First-principles data

crystal & space group & system & method & result & measured \\
\hline
orthorhombic La$_{2}$AuGe$_{3}$ & Imm2, orthorhombic & - & r²SCAN & density 8.02 g/cm³; energy above competing phases 11 meV/atom; cohesive energy 4.70 eV/atom; states at Fermi level 0.55 per eV per atom & - \\
Au2HgZn2 & I4/mmm & - & r2SCAN+rVV10 & density 14.23 g/cm³; energy above competing phases 86 meV/atom; cohesive energy 2.44 eV/atom; states at Fermi level 0.30 per eV per atom & - \\
TiZnCu$_{2}$Te$_{4}$ & I$\bar{4}$ & - & r²SCAN & density 5.67 g/cm³; cohesive energy 3.27 eV/atom & - \\
rhombohedral PtAl$_{2}$V$_{2}$Te$_{7}$ & R3m, rhombohedral & - & r2SCAN+D4 & density 6.16 g/cm³ & - \\
monoclinic VOF & P2$_{1}$/m, monoclinic & - & r2SCAN+U & density 3.94 g/cm³; energy above competing phases 29 meV/atom & VOF (rutile, P42/mnm): density = 4.41 g/cm³ (X-ray density, X-ray cell) \\
AuS & C2/m & - & r²SCAN & density 8.25 g/cm³; energy above competing phases -42 meV/atom; cohesive energy 3.32 eV/atom & - \\
rhombohedral Mg$_{3}$B$_{3}$C$_{3}$Bi & R3, rhombohedral & - & r²SCAN & density 4.18 g/cm³; energy above competing phases 150 meV/atom; cohesive energy 4.98 eV/atom; states at Fermi level 0.02 per eV per atom & - \\
trigonal AcMg$_{2}$Bi$_{2}$ & P$\bar{3}$m1, trigonal & - & r2SCAN+rVV10 & density 7.19 g/cm³; energy above competing phases 45 meV/atom; cohesive energy 3.15 eV/atom; states at Fermi level 0.43 per eV per atom & - \\
orthorhombic ThV$_{4}$O$_{12}$ & Pbcn, orthorhombic & - & r²SCAN & density 3.44 g/cm³; energy above competing phases 32 meV/atom; cohesive energy 6.25 eV/atom & - \\
monoclinic AgGeSbSe$_{3}$ & P2$_{1}$/c, monoclinic & - & r²SCAN & density 5.37 g/cm³; energy above competing phases 54 meV/atom; cohesive energy 3.01 eV/atom & - \\
MgGa2O4 & Imma & - & r²SCAN & density 5.30 g/cm³; energy above competing phases 7 meV/atom; cohesive energy 5.06 eV/atom & MgGa2O4 (spinel, Fd-3m): density = 5.298 g/cm³ (X-ray density) \\
cubic Sc$_{2}$ReRu & Fm$\bar{3}$m, cubic & no spin & r²SCAN & density 9.36 g/cm³; states at Fermi level 1.142 per eV per atom & - \\